Formula  System  Functional  Remark  Result
aqueous cleavage of the Hf-O bond of Hf(OH)3-OTi(OH)3 (a cluster model of doped or mixed HfO2) by H3PO4  3 further explicit waters, etchant at 1 mol/L, a path on which the metal first binds the new group  PBE0-D3(BJ)/SMD//B3LYP-D4  this method missed its lab check; includes the metal's uptake of water; the metal may hold too few waters; forms with a further bridge, which can be much lower, were left out  ΔG(separated reactants → reactant complex) at 25 °C -72.2 kJ mol⁻¹; ΔG‡(TS1) vs. separated reactants (Hf–O formation, 25 °C) -28.9 kJ mol⁻¹; ΔG for forming the first intermediate, with the bond unbroken and a new non-water ligand on the metal, from the separate reactants at 25 °C -96.3 kJ mol⁻¹; free energy at 25 °C of the second activated complex (2 hydrogen transfers) relative to the sum of the individual reactant free energies -42.8 kJ mol⁻¹; free energy of intermediate 2, with the bond unbroken and a new non-aqua ligand on the metal centre, relative to the isolated reactants at 25 °C -70.2 kJ mol⁻¹; G_rel of the 3rd TS (Hf-O bond-breaking step, T = 25 °C, zero at isolated reactants) -24.2 kJ mol⁻¹
breaking of the Si-N bond by F⁻(aq) in silicon nitride modeled as the cluster Si(NH₂)₂F-NHSiH₃  no further explicit waters, etchant at 1 mol/L, associative path  ωB97M-V/SMD//B3LYP-D4  this method missed its lab check; with so few waters the separated reactants lie too high, so the etchant seems too reactive  ΔG(separated reactants → reactant complex) at 25 °C -3.4 kJ mol⁻¹; ΔG‡(TS1) vs. separated reactants (Si–F formation, 25 °C) 12.2 kJ mol⁻¹; ΔG(separated reactants → intermediate adduct) at 25 °C -56.9 kJ mol⁻¹; G_rel(TS2) at 25 °C (Si–N bond rupture, isolated reactants = 0) 70.0 kJ mol⁻¹; G(product complex) − G(separated reactants) at 25 °C 41.1 kJ mol⁻¹
HF-assisted H₂O₂ oxidation of the Si-Si bond of the Si model cluster SiH(SiH₃)₂-SiH₃ in aqueous solution  3 further explicit waters, etchant at 1 mol/L, its parts already together, multistep oxidation  ωB97M-V/C-PCM//B3LYP-D4  this method missed its lab check  ΔG(separated reactants → reactant complex) at 25 °C 36.5 kJ mol⁻¹; Gibbs free energy of the first transition state (Si-O bond formation and 4 H transfers) relative to the separated reactants at 25 °C 124.6 kJ mol⁻¹; ΔG of the pre-cleavage intermediate measured from the separated reactants at 25 °C 118.6 kJ mol⁻¹; Gibbs free energy change from the free reactants to the second transition state (Si–O bond forms as the Si–Si and O–O bonds break, with 2 hydrogen transfers) at 25 °C 135.1 kJ mol⁻¹; G(product complex) − G(separated reactants) at 25 °C -456.3 kJ mol⁻¹
aqueous oxidation of the Si-Si bond of SiH2(OH)-Si(GeH3)3 (a cluster model of SiGe) by HO2⁻  3 further explicit waters, etchant at 1 mol/L, multistep oxidation  ωB97M-V/SMD//B3LYP-D4  this method missed its lab check  ΔG(separated reactants → reactant complex) at 25 °C -10.4 kJ mol⁻¹; ΔG‡(TS1) vs. separated reactants (Si–O formation, 25 °C) 18.0 kJ mol⁻¹; ΔG(separated reactants → intermediate adduct) at 25 °C -6.3 kJ mol⁻¹; G_rel of TS2 (Si–O formation + Si–Si scission + O–O scission + H transfer, 25 °C, zero at isolated reactants) 9.6 kJ mol⁻¹; G(product complex) − G(separated reactants) at 25 °C -516.2 kJ mol⁻¹
aqueous hydrolysis of the Si-N bond of Si(OSiH₃)(NH₂)₂-NHSiH₃ (SiON cluster model) assisted by H₃PO₄  3 further explicit waters, etchant at 1 mol/L, associative path  r2SCAN-D4/SMD//B3LYP-D4  this method missed its lab check  ΔG(separated reactants → reactant complex) at 25 °C -3.6 kJ mol⁻¹; G_rel of the 1st intermediate (adduct, T = 25 °C, referenced to separated reactants) -24.0 kJ mol⁻¹; free energy at 25 °C of the second activated complex (2 hydrogen transfers) relative to the sum of the individual reactant free energies -23.2 kJ mol⁻¹; relative Gibbs energy of the adduct INT2 (25 °C, separated reactants as zero) -54.7 kJ mol⁻¹; Gibbs energy of the third activated complex (Si-O bond forming) minus the summed Gibbs energies of the individual reactants at 25 °C -6.6 kJ mol⁻¹; G(INT3, adduct) − G(separated reactants) at 25 °C -43.4 kJ mol⁻¹
the aqueous cleavage of the Ge-Te bond of GeH2(OH)-TeGeH3 (a cluster model of GeTe) by HBr  3 further explicit waters, etchant at 1 mol/L, its parts already together, direct path with no adduct  PBE0-D3(BJ)/SMD//B3LYP-D4  this method missed its lab check  ΔG(separated reactants → reactant complex) at 25 °C 8.0 kJ mol⁻¹; G(product complex) − G(separated reactants) at 25 °C 52.3 kJ mol⁻¹
the aqueous oxidation of the Ge-H bond of GeH(SiH3)F-H (a cluster model of SiGe) by peracetic acid  3 further explicit waters, etchant at 1 mol/L, multistep oxidation  r2SCAN-D4/SMD//B3LYP-D4  this method missed its lab check  ΔG(separated reactants → reactant complex) at 25 °C 22.5 kJ mol⁻¹; ΔG(separated reactants → intermediate adduct) at 25 °C 18.7 kJ mol⁻¹; Gibbs energy of the second transition state relative to the separated reactants (Ge-O forms, H-O forms, Ge-H breaks and O-O breaks, 25 °C) 61.7 kJ/mol; G(product complex) − G(separated reactants) at 25 °C -359.7 kJ mol⁻¹
cleavage of the Si–N bond of the silicon nitride cluster model Si(NH₂)₂F-NHSiH₃ by HF in aqueous solution  no further explicit waters, etchant at 1 mol/L, associative path  r2SCAN-D4/SMD//B3LYP-D4  this method missed its lab check  ΔG(separated reactants → reactant complex) at 25 °C -16.8 kJ mol⁻¹; Gibbs free energy of the first transition state (Si-F bond formation and H transfer) relative to the separated reactants at 25 °C 41.3 kJ mol⁻¹; ΔG(separated reactants → intermediate adduct) at 25 °C -45.9 kJ mol⁻¹; G_rel(TS2) at 25 °C (Si–N bond rupture, isolated reactants = 0) -45.5 kJ mol⁻¹; G(product complex) − G(separated reactants) at 25 °C -55.2 kJ mol⁻¹
cleavage of the Ge–Si bond by aqueous F⁻ in the GeH(GeH₃)(SiH₃)-SiH₃ cluster model of SiGe  3 further explicit waters, etchant at 1 mol/L, direct path with no adduct  PBE0-D3(BJ)/SMD//B3LYP-D4  this method missed its lab check  ΔG(separated reactants → reactant complex) at 25 °C 33.7 kJ mol⁻¹; Gibbs energy of the first intermediate relative to the separated reactants (with the bond broken and a new group on the center, 25 °C) 172.6 kJ/mol; ΔG(IM2) relative to isolated reactants (bond cleaved, new group on central atom, T = 25 °C) 178.4 kJ mol⁻¹; Gibbs free energy of TS3 (H transfer) relative to the separated reactants at 25 °C 182.0 kJ mol⁻¹; G(product complex) − G(separated reactants) at 25 °C 82.4 kJ mol⁻¹
aqueous F⁻ attack on cluster-modeled low-k organosilicate (SiF₃-CH₃) with Si-C bond rupture  1 further explicit water, etchant at 1 mol/L, associative path  LC-ωPBE-D3(BJ)/SMD//B3LYP-D4  this method missed its lab check; with so few waters the separated reactants lie too high, so the etchant seems too reactive  ΔG(separated reactants → reactant complex) at 25 °C 31.8 kJ mol⁻¹; G_rel of the 1st intermediate (adduct, T = 25 °C, referenced to separated reactants) -40.3 kJ mol⁻¹; relative Gibbs energy of the adduct INT2 (25 °C, separated reactants as zero) -2.5 kJ mol⁻¹; Gibbs energy of the third transition state relative to the separated reactants (Si-C breaks and H transfer, 25 °C) 89.2 kJ/mol; G(product complex) − G(separated reactants) at 25 °C -135.1 kJ mol⁻¹
reaction of HF with Si(OH)₂F–OSiH₃ (model compound for SiO₂) that cleaves the Si–O linkage in aqueous solution  3 further explicit waters, etchant at 1 mol/L, associative path  DLPNO-CCSD(T)/CBS//B3LYP-D4 plus ωB97M-V/SMD solvation  this method missed its lab check  ΔG(separated reactants → reactant complex) at 25 °C 21.4 kJ mol⁻¹; Gibbs free energy of the first transition state (Si-F bond formation and 2 H transfers) relative to the separated reactants at 25 °C 52.0 kJ mol⁻¹; G_rel of the 1st intermediate (adduct, T = 25 °C, referenced to separated reactants) 34.1 kJ mol⁻¹; relative Gibbs energy of the adduct INT2 (25 °C, separated reactants as zero) 38.9 kJ mol⁻¹; G_rel of the 3rd TS (Si-O bond-breaking step, T = 25 °C, zero at isolated reactants) 42.5 kJ mol⁻¹; G(product complex) − G(separated reactants) at 25 °C 14.2 kJ mol⁻¹
the aqueous cleavage of the Ga-N bond of Ga(OH)2(H2O)-NHGa(OH)2(H2O) (a cluster model of GaN) by HF  3 further explicit waters, etchant at 1 mol/L, a path on which the metal first binds the new group  ωB97M-V/C-PCM//B3LYP-D4  this method missed its lab check; includes the metal's uptake of water; the metal may hold too few waters; forms with a further bridge, which can be much lower, were left out  ΔG(separated reactants → reactant complex) at 25 °C -5.1 kJ mol⁻¹; Gibbs free energy of the first transition state (Ga-F bond formation and H transfer) relative to the separated reactants at 25 °C 10.2 kJ mol⁻¹; ΔG of the intermediate vs. separated reactants (bond intact, new ligand other than H2O on the metal, 25 °C) -24.7 kJ mol⁻¹; G_rel(TS2) at 25 °C (Ga–N bond rupture, isolated reactants = 0) 11.4 kJ mol⁻¹; G(product complex) − G(separated reactants) at 25 °C -45.5 kJ mol⁻¹
HF₂⁻-induced splitting of Ge(SiH₃)₂(OH)-SiH₃ (SiGe model cluster) at its Ge–Si bond under aqueous conditions  3 further explicit waters, etchant at 1 mol/L, direct path with no adduct  ωB97M-V/SMD//B3LYP-D4  this method missed its lab check  ΔG(separated reactants → reactant complex) at 25 °C 20.2 kJ mol⁻¹; G(product complex) − G(separated reactants) at 25 °C -9.3 kJ mol⁻¹
the aqueous oxidation of the Ge-Ge bond of Ge(OH)3-GeH3 (a cluster model of germanium) by peracetic acid  3 further explicit waters, etchant at 1 mol/L, multistep oxidation  r2SCAN-D4/SMD//B3LYP-D4  this method missed its lab check  ΔG(separated reactants → reactant complex) at 25 °C 16.7 kJ mol⁻¹; ΔG‡(TS1) vs. separated reactants (Ge–O formation, 25 °C) 65.3 kJ mol⁻¹; ΔG(separated reactants → intermediate adduct) at 25 °C 51.7 kJ mol⁻¹; relative Gibbs energy of TS2 at 25 °C (forming Ge–O, breaking Ge–Ge and O–O, separated reactants = 0) 60.2 kJ mol⁻¹; G(product complex) − G(separated reactants) at 25 °C -347.8 kJ mol⁻¹
breaking of the Si–O bond by an aqueous HF₂⁻ ion in a Si(OSiH₃)₂(NH₂)-OSiH₃ cluster representing silicon oxynitride  3 further explicit waters, etchant at 1 mol/L, associative path  PBE0-D3(BJ)/SMD//B3LYP-D4  this method missed its lab check  ΔG(separated reactants → reactant complex) at 25 °C 39.6 kJ mol⁻¹; G_rel of the 1st intermediate (adduct, T = 25 °C, referenced to separated reactants) -13.2 kJ mol⁻¹; Gibbs free energy change ΔG on going from the separated reactants to the second TS (Si–F bond formation) at 25 °C 23.4 kJ mol⁻¹; relative Gibbs energy of the adduct INT2 (25 °C, separated reactants as zero) -24.6 kJ mol⁻¹; G_rel of the 3rd TS (Si-O bond-breaking step, T = 25 °C, zero at isolated reactants) 41.5 kJ mol⁻¹; G(product complex) − G(separated reactants) at 25 °C -8.9 kJ mol⁻¹
OH⁻-induced splitting of GeH(OH)₂-SiH₃ (SiGe model cluster) at its Ge–Si bond under aqueous conditions  3 further explicit waters, etchant at 1 mol/L, associative path  LC-ωPBE-D3(BJ)/SMD//B3LYP-D4  this method missed its lab check  ΔG(separated reactants → reactant complex) at 25 °C 21.2 kJ mol⁻¹; Gibbs free energy of the first transition state (Ge-O bond formation and H transfer) relative to the separated reactants at 25 °C 35.4 kJ mol⁻¹; G_rel of the 1st intermediate (adduct, T = 25 °C, referenced to separated reactants) 33.1 kJ mol⁻¹; G_rel(TS2) at 25 °C (Ge–Si bond rupture, isolated reactants = 0) 97.9 kJ mol⁻¹; ΔG(IM2) relative to isolated reactants (bond cleaved, new group on central atom, T = 25 °C) 86.2 kJ mol⁻¹; Gibbs free energy of TS3 (H transfer) relative to the separated reactants at 25 °C 92.8 kJ mol⁻¹
H₃O⁺-mediated Si–O bond hydrolysis in SiF₃–OSi(OH)₂F (SiO₂ cluster model) in aqueous solution  3 further explicit waters, etchant at 1 mol/L, associative path  PBE0-D3(BJ)/SMD//B3LYP-D4  this method missed its lab check; probably too high, as the hydronium must stay beside the bond  ΔG(separated reactants → reactant complex) at 25 °C 29.2 kJ mol⁻¹; Gibbs free energy of the first transition state (Si-O bond formation and H transfer) relative to the separated reactants at 25 °C 53.2 kJ mol⁻¹; G_rel of the 1st intermediate (adduct, T = 25 °C, referenced to separated reactants) 39.6 kJ mol⁻¹; free energy at 25 °C of the second activated complex (2 hydrogen transfers) relative to the sum of the individual reactant free energies 53.0 kJ mol⁻¹; relative Gibbs energy of the adduct INT2 (25 °C, separated reactants as zero) 53.0 kJ mol⁻¹; G(INT3, adduct) − G(separated reactants) at 25 °C 65.1 kJ mol⁻¹
aqueous cleavage of the In-O bond of In(OH)2(H2O)-OZn(OH)(H2O)2 (a cluster model of an oxide of In, Ga, Zn or Sn, such as IGZO or ITO) by HF  3 further explicit waters, etchant at 1 mol/L, a path on which the metal first binds the new group  ωB97M-V/SMD//B3LYP-D4  this method missed its lab check; includes the metal's uptake of water; the metal may hold too few waters; forms with a further bridge, which can be much lower, were left out  ΔG(separated reactants → reactant complex) at 25 °C -37.7 kJ mol⁻¹; ΔG‡(TS1) vs. separated reactants (In–F formation, 25 °C) 2.5 kJ mol⁻¹; ΔG for forming the first intermediate, with the bond unbroken and a new non-water ligand on the metal, from the separate reactants at 25 °C -45.2 kJ mol⁻¹; free energy at 25 °C of the second activated complex (2 hydrogen transfers) relative to the sum of the individual reactant free energies -4.9 kJ mol⁻¹; free energy of intermediate 2, with the bond unbroken and a new non-aqua ligand on the metal centre, relative to the isolated reactants at 25 °C -10.7 kJ mol⁻¹; G_rel of the 3rd TS (In-O bond-breaking step, T = 25 °C, zero at isolated reactants) -3.0 kJ mol⁻¹
the aqueous cleavage of the Si-H bond of SiH(SiH3)2-H (a cluster model of silicon) by OH⁻  1 further explicit water, etchant at 1 mol/L, associative path  LC-ωPBE-D3(BJ)/SMD//B3LYP-D4  this method missed its lab check; with so few waters the separated reactants lie too high, so the etchant seems too reactive  ΔG(separated reactants → reactant complex) at 25 °C 26.9 kJ mol⁻¹; ΔG‡(TS1) vs. separated reactants (Si–O formation, 25 °C) 40.9 kJ mol⁻¹; ΔG(separated reactants → intermediate adduct) at 25 °C 17.9 kJ mol⁻¹; Gibbs free energy ΔG at 25 °C of the second transition state, in which the Si–H bond breaks and hydrogen is transferred, referenced to infinitely separated reactants 48.4 kJ mol⁻¹; G(product complex) − G(separated reactants) at 25 °C -54.8 kJ mol⁻¹
Si–Cl cleavage step in the wet etching of SiO₂ containing residual Cl by aqueous OH⁻ (cluster model Si(OSiH₃)₃-Cl)  3 further explicit waters, etchant at 1 mol/L, direct path with no adduct  ωB97M-V/C-PCM//B3LYP-D4  this method missed its lab check  ΔG(separated reactants → reactant complex) at 25 °C 44.2 kJ mol⁻¹; transition-state free energy relative to infinitely separated reactants at 25 °C (Si–O bond forms as Si–Cl bond breaks) 46.4 kJ mol⁻¹; G(product complex) − G(separated reactants) at 25 °C -112.1 kJ mol⁻¹
Si(CH₃)₂(OH)–OSi(OH)₃ + H₃PO₄ (aqueous Si–O cleavage, low-k organosilicate cluster model)  3 further explicit waters, etchant at 1 mol/L, direct path with no adduct  r2SCAN-D4/SMD//B3LYP-D4  this method missed its lab check; a structure keeps a stray imaginary mode  ΔG(separated reactants → reactant complex) at 25 °C -5.1 kJ mol⁻¹
Si-N bond breaking by H2O (aqueous, Si3N4 cluster model Si(OH)₃-NH₂)  1 further explicit water, in pure water, associative path  PBE0-D3(BJ)/SMD//B3LYP-D4  this method missed its lab check  ΔG(separated reactants → reactant complex) at 25 °C 6.7 kJ mol⁻¹; Gibbs free energy of the first transition state (Si-O bond formation and 2 H transfers) relative to the separated reactants at 25 °C 59.2 kJ mol⁻¹; ΔG(separated reactants → intermediate adduct) at 25 °C -6.4 kJ mol⁻¹; G_rel(TS2) at 25 °C (Si–N bond rupture, isolated reactants = 0) 3.9 kJ mol⁻¹; G(product complex) − G(separated reactants) at 25 °C -40.2 kJ mol⁻¹
OH⁻-induced splitting of GeH(SiH₃)(OH)-SiH₃ (SiGe model cluster) at its Ge–Si bond under aqueous conditions  3 further explicit waters, etchant at 1 mol/L, associative path  LC-ωPBE-D3(BJ)/SMD//B3LYP-D4  this method missed its lab check  ΔG(separated reactants → reactant complex) at 25 °C 12.9 kJ mol⁻¹; Gibbs free energy of the first transition state (Ge-O bond formation and H transfer) relative to the separated reactants at 25 °C 39.6 kJ mol⁻¹; G_rel of the 1st intermediate (adduct, T = 25 °C, referenced to separated reactants) 38.9 kJ mol⁻¹; G_rel(TS2) at 25 °C (Ge–Si bond rupture, isolated reactants = 0) 95.8 kJ mol⁻¹; ΔG(IM2) relative to isolated reactants (bond cleaved, new group on central atom, T = 25 °C) 92.0 kJ mol⁻¹; Gibbs free energy of TS3 (H transfer) relative to the separated reactants at 25 °C 96.6 kJ mol⁻¹
Ge(GeH₃)₃-GeH₃ + CH3COOOH reaction (aqueous Ge-Ge oxidation, cluster model of Ge)  3 further explicit waters, etchant at 1 mol/L, one-step oxidation  ωB97M-V/SMD//B3LYP-D4  this method missed its lab check  ΔG(separated reactants → reactant complex) at 25 °C 24.2 kJ mol⁻¹; G(product complex) − G(separated reactants) at 25 °C -320.9 kJ mol⁻¹